Simulation summary

[HSE06 ΔSCF on r²SCAN+rVV10 geometries] non-crystalline InGaZnO₄ carrying 6.9 OH per nm² of surface, In atom (in C2H7InNO; bonded to O and N, and to 2 O of the surface) of the adsorbed product of the step O-In(NMe2)2* + H2O → O-In(NMe2)(OH)* + HNMe2 (earlier: In(NMe2)3 monomer binds at O-H and loses NMe2 as HNMe2), surface concentration Γ = 0.86 nm⁻² (remark: its lab check passed, but had no case like this; one small patch, and a learned potential made the glass; the surface is metastable, as it has a lower form; its calibration, in a metal, may not carry over; the product may have lower forms): In 3d5/2 binding energy (referenced to the vacuum level of the adsorbate-free surface, calibrated to one measured line) = 450.02 eV
[PBEsol ΔSCF on r²SCAN+rVV10 geometries] hydroxylated cubic bixbyite In₂O₃(111) (3.4 bridging OH/nm²), surface In atom (bonded to 5 O, and to N of the adsorbate; 1.2 Å below the adsorbate-free surface's top heavy atom) beside the adsorbed product of the step OH* + aniline → NHPh* + H2O, surface concentration Γ = 0.56 nm⁻² (remark: its calibration, in a metal, may not carry over; the product may have lower forms): In 3d5/2 binding energy (referenced to the vacuum level of the adsorbate-free surface, calibrated to one measured line) = 448.31 eV
[r²SCAN ΔSCF on r²SCAN+rVV10 geometries] bare InP (110) substrate, surface In atom (bonded to 3 P, and to Cl of the adsorbate; 0.2 Å below the adsorbate-free surface's top heavy atom) beside reacted Cl2 (split into Cl (on In) and Cl (on P)), surface concentration Γ = 0.68 nm⁻² (remark: its lab check passed, but had no case like this; its calibration, in a metal, may not carry over; other products may be lower): In 3d5/2 binding energy (referenced to the vacuum level of the adsorbate-free surface, calibrated to one measured line) = 449.21 eV
[HSE06 ΔSCF on r²SCAN+rVV10 geometries] non-crystalline SiO₂ carrying 4.1 OH per nm² of surface, In atom (in CH3In; bonded to C, and to 2 O of the surface) of the adsorbed product of the step O-H* + O-InMe2* → (O)2InMe* + CH4 (earlier: InMe3 binds at O-H and loses Me as CH4), surface concentration Γ = 0.69 nm⁻² (remark: its lab check passed, but had no case like this; one small patch, and a learned potential made the glass; the surface is metastable, as it has a lower form; its calibration, in a metal, may not carry over; the product may have lower forms): In 3d5/2 binding energy (referenced to the vacuum level of the adsorbate-free surface, calibrated to one measured line) = 451.85 eV